## orthorhombic KPO3 (potassium metaphosphate) in Cmc21
DFT-PBE results
theoretical minimum direct band gap: 4.82 eV

## Mn4O3 in I222
DFT-r2SCAN results
theoretical minimum direct band gap: 1.14 eV

## monoclinic MoNaF4 in P21/c
r2SCAN+U results
theoretical minimum direct band gap: 4.27 eV

## orthorhombic GeSi2O6 in I212121
DFT-PBE results
theoretical minimum direct band gap: 4.45 eV

## tetragonal FeCsF4 in P4/mmm
DFT-PBE results
theoretical minimum direct band gap: 1.32 eV

## tetragonal MgKAs in P4/nmm
DFT-HSE06 results
theoretical minimum direct band gap: 2.06 eV

## orthorhombic NaHgCl3 (sodium trichloromercurate) in Pnma
DFT-HSE06 results
theoretical minimum direct band gap: 4.00 eV

## tetragonal LiCsSe in P4/nmm
HSEsol results
theoretical minimum direct band gap: 3.26 eV
ρ_calc: 4.33 g/cm³
energy relative to competing phases: -30 meV per atom

## cubic BiK6H2I in Fm-3m
DFT-HSE06 results
theoretical minimum direct band gap: 1.99 eV

## CuAsS2 in I-42d
r2SCANh results
theoretical minimum direct band gap: 1.15 eV
ρ_calc: 4.00 g/cm³
energy relative to competing phases: 287 meV per atom

## CsYMgTeSe2 in Cmcm
DFT-HSE06 results
theoretical minimum direct band gap: 3.07 eV

## rhombohedral AuTlF6 in R-3m
DFT-HSE06 results
theoretical minimum direct band gap: 3.48 eV
ρ_calc: 6.02 g/cm³
energy relative to competing phases: 204 meV per atom

## rhombohedral SnZrCl6 in R-3
DFT-HSE06 results
theoretical minimum direct band gap: 3.26 eV

## LaYO2Cl2 in Pmma
DFT-HSE06 results
theoretical minimum direct band gap: 6.02 eV

## EuTaO4 in I41/a
DFT-r2SCAN results
theoretical minimum direct band gap: 0.83 eV

## rhombohedral NbSBr in R3m
DFT-HSE06 results
theoretical minimum direct band gap: 1.14 eV

## tetragonal NpLuF8 in P422
DFT-r2SCAN results
theoretical minimum direct band gap: 0.92 eV

## rhombohedral MnRbCl2F in R3m
r2SCAN+rVV10 results
theoretical minimum direct band gap: 3.11 eV

## orthorhombic LaInO3 (lanthanum indate) in Cmcm
DFT-HSE06 results
theoretical minimum direct band gap: 4.33 eV

## monoclinic NaF3 in C2/m
DFT-HSE06 results
theoretical minimum direct band gap: 3.47 eV

## rhombohedral Au3SBr in R3m
DFT-HSE06 results
theoretical minimum direct band gap: 2.96 eV

## cubic CaKSb in F-43m
DFT-HSE06 results
theoretical minimum direct band gap: 2.31 eV

## monoclinic In5TlS8 in C2/m
DFT-HSE06 results
theoretical minimum direct band gap: 2.67 eV

## Tl2PdCl6 in Fm-3m
DFT-HSE06 results
theoretical minimum direct band gap: 1.71 eV